Calculated properties

compound & system & functional & remark & result \\
\hline
amorphous In-Ga-Zn-O (In:Ga:Zn = 3:1:1) & In atom (bonded to 6 O at 2.08 to 2.44 Å), pristine, quenched model 8 & r2SCAN with semicore states & such values missed their lab check, which had only other elements; a learned potential made the glass & ¹¹⁵In quadrupole coupling C_Q (eQV_zz/h) -158 MHz \\
amorphous In-Ga-O with In:Ga = 2:1 & In atom (bonded to 6 O at 2.04 to 2.38 Å), pristine, quenched model 8 & LAK on r2SCAN geometries & such values missed their lab check, which had only other elements; a learned potential made the glass; the sign means little, as η is near 1 & ¹¹⁵In quadrupole coupling C_Q (eQV_zz/h) -225 MHz \\
amorphous In-Ga-Zn-O (In:Ga:Zn = 3:2:1) & In atom (with a share of the trapped electrons; neighbours O at 2.18, 2.21, 2.23 and 2.32 Å; nearest metal In at 3.19 Å; 1.69 Å from the defect) at an O vacancy (charge 0; the missing O was bonded to 3 In; nearest metals In at 1.7 Å, In at 2.0 Å, In at 2.3 Å, Ga at 3.0 Å and Ga at 3.5 Å) & HSE06 on r2SCAN geometries & such values missed their lab check, which had only other elements; a learned potential made the glass & ¹¹⁵In quadrupole coupling C_Q (eQV_zz/h) -118 MHz; η (EFG) 0.38 \\
amorphous In-Ga-O with In:Ga = 1:1 & In atom (bonded to 6 O; to 5 O without the defect; 3.62 Å from the defect) at an O vacancy (charge +2; the missing O was bonded to 3 In and 1 Ga; nearest metals In at 2.4 Å, In at 2.4 Å, Ga at 2.5 Å, In at 2.6 Å and Ga at 3.1 Å) & r2SCAN & such values missed their lab check, which had only other elements; a learned potential made the glass; includes a lasting rearrangement of the glass & ¹¹⁵In quadrupole coupling C_Q (eQV_zz/h) 284 MHz; η (EFG) 0.50 \\
amorphous In-Ga-Zn-O (In:Ga:Zn = 10:1:1) & In atom (bonded to 4 O and 1 H; to 5 O without the defect; 1.94 Å from the defect) at an O vacancy holding one H (charge -1; as H on metal; the missing O was bonded to 4 In; nearest metals In at 2.0 Å, In at 2.4 Å, Zn at 2.6 Å, In at 2.8 Å and In at 2.8 Å) & HSE06 on r2SCAN geometries & such values missed their lab check, which had only other elements; a learned potential made the glass; it may ionize in a larger cell; metals trap two of the electrons, and in HSE06 such forms are almost never as stable as charge +1; includes a lasting rearrangement of the glass & ¹¹⁵In quadrupole coupling C_Q (eQV_zz/h) 347 MHz \\
amorphous In-Zn-O with In:Zn = 5:1 & In atom (bonded to 6 O at 2.06 to 2.46 Å), pristine, quenched model 3 & LAK on r2SCAN geometries & such values missed their lab check, which had only other elements; a learned potential made the glass & ¹¹⁵In quadrupole coupling C_Q (eQV_zz/h) 296 MHz \\
amorphous In-Ga-Zn-O (In:Ga:Zn = 4:1:1) & In atom (bonded to 6 O at 2.12 to 2.41 Å), pristine, quenched model 7 & LAK on r2SCAN geometries & such values missed their lab check, which had only other elements; a learned potential made the glass & ¹¹⁵In quadrupole coupling C_Q (eQV_zz/h) 136 MHz \\
amorphous In-Zn-O with In:Zn = 2:1 & In atom (bonded to 5 O at 2.06 to 2.24 Å), pristine, quenched model 4 & r2SCAN with semicore states & such values missed their lab check, which had only other elements; a learned potential made the glass & ¹¹⁵In quadrupole coupling C_Q (eQV_zz/h) 388 MHz \\
non-crystalline In$_{2}$O$_{3}$ & In atom (bonded to 5 O at 2.07 to 2.24 Å), pristine, quenched model 7 & LAK on r2SCAN geometries & such values missed their lab check, which had only other elements; a learned potential made the glass & ¹¹⁵In quadrupole coupling C_Q (eQV_zz/h) 187 MHz \\
amorphous In-Ga-Zn oxide (In:Ga:Zn = 1:1:2) & In atom (bonded to 5 O at 2.07 to 2.20 Å), defect-free, quenched sample 7 & LAK on r2SCAN geometries & such values missed their lab check, which had only other elements; a learned potential made the glass & ¹¹⁵In quadrupole coupling C_Q (eQV_zz/h) 126 MHz \\
amorphous In-Ga-Zn-O (In:Ga:Zn = 2:1:3) & In atom (bonded to 5 O; 3.04 Å from the defect) at an O vacancy (charge +2; the missing O was bonded to 2 In and 1 Zn; nearest metals Zn at 2.4 Å, Zn at 2.6 Å, In at 2.7 Å, In at 3.0 Å and In at 3.1 Å) & r2SCAN & such values missed their lab check, which had only other elements; a learned potential made the glass & ¹¹⁵In quadrupole coupling C_Q (eQV_zz/h) -182 MHz; η (EFG) 0.62 \\